At the DFT (PBEsol) level, a (10-10) film of AuCuSn2 (about 7 Å thick, with Bi for the outermost Sn) shows a mean distance to the nearest neighbour of 2.638 Å, a height between the outermost atoms of 6.209 Å and a distance from a replaced site to the nearest atom of the rest of the film of 2.759 Å. According to DFT (PBE), the (11-20) surface of AgInTe2 [R3m] (7.0 Å film) has a mean distance to the nearest neighbour of 2.762 Å, a distance between the film's outermost nuclei of 5.335 Å and a shortest distance between two atoms of 2.721 Å. According to DFT (PBE), the (010) surface of Mg2CdO3 [Immm] (4.5 Å film) has a mean distance to the nearest neighbour of 2.169 Å, a distance between the film's outermost nuclei of 2.571 Å and a shortest distance between two atoms of 2.120 Å. According to DFT (PBEsol), the (10-10) surface of Mo3InSe3 [P63/m] (15.2 Å film) has a mean distance to the nearest neighbour of 2.679 Å, a distance between the film's outermost nuclei of 13.22 Å and a shortest distance between two atoms of 2.585 Å. At the DFT (PBE) level, the (100) surface of RuSeTe [Pmn21] (9.8 Å film) shows a mean distance to the nearest neighbour of 2.476 Å, a distance between the film's outermost nuclei of 8.088 Å and a shortest distance between two atoms of 2.351 Å. According to DFT (PBE), a (100) film of IrCoGeSi (about 14 Å thick (on the ordered crystal's own axes), with Ti for the outermost Ge) has a mean distance to the nearest neighbour of 2.370 Å, a height between the outermost atoms of 12.62 Å and a distance from a replaced site to the nearest atom of the rest of the film of 2.367 Å. According to DFT-LDA, a (10-10)-oriented surface of sudburyite (palladium antimonide) (7.0 Å film) has a mean distance to the nearest neighbour of 2.650 Å, a distance between the film's outermost nuclei of 5.538 Å and a shortest distance between two atoms of 2.636 Å. According to DFT (PBEsol), a (11-20)-oriented surface of Hf2PtNiSn2 [R3m] (6.6 Å film) has a mean distance to the nearest neighbour of 2.591 Å, a distance between the film's outermost nuclei of 4.852 Å and a shortest distance between two atoms of 2.519 Å. At the DFT (PBEsol) level, a (001)-oriented surface of pyrite-type ruthenium diselenide (11.9 Å film) shows a mean distance to the nearest neighbour of 2.405 Å, a distance between the film's outermost nuclei of 10.25 Å and a shortest distance between two atoms of 2.331 Å. At the PBE+D3(BJ) level, a sheet of WSTe [P63mc] (3 layers) shows a mean distance to the nearest neighbour of 2.522 Å, a height between the outermost atoms of 16.32 Å and a mean spacing of the layers of 6.456 Å. At the DFT (PBEsol) level, a (010)-oriented surface of MgCd2Zn2Te5 [Imm2] (6.7 Å film) shows a mean distance to the nearest neighbour of 2.677 Å, a distance between the film's outermost nuclei of 4.904 Å and a shortest distance between two atoms of 2.595 Å. At the DFT (PBEsol) level, a (100)-oriented surface of FeB-type titanium monosilicide [Pnma] (9.7 Å film) shows a mean distance to the nearest neighbour of 2.445 Å, a distance between the film's outermost nuclei of 8.091 Å and a shortest distance between two atoms of 2.371 Å. According to DFT (PBEsol), a (11-20)-oriented surface of Ru2Ni [P-3m1] (6.6 Å film) has a mean distance to the nearest neighbour of 2.475 Å, a distance between the film's outermost nuclei of 5.027 Å and a shortest distance between two atoms of 2.382 Å. According to DFT (PBEsol), a (111)-oriented surface of body-centered cubic molybdenum (3.6 Å film) has a mean distance to the nearest neighbour of 2.477 Å, a distance between the film's outermost nuclei of 2.305 Å and a shortest distance between two atoms of 2.305 Å. According to DFT (PBEsol), the (110) surface of FeCoPd [I4mm] (5.8 Å film) has a mean distance to the nearest neighbour of 2.421 Å, a distance between the film's outermost nuclei of 3.946 Å and a shortest distance between two atoms of 2.296 Å. According to DFT (PBEsol), a (100)-oriented surface of CoAgIr [Imm2] (4.0 Å film) has a mean distance to the nearest neighbour of 2.484 Å, a distance between the film's outermost nuclei of 2.957 Å and a shortest distance between two atoms of 2.266 Å.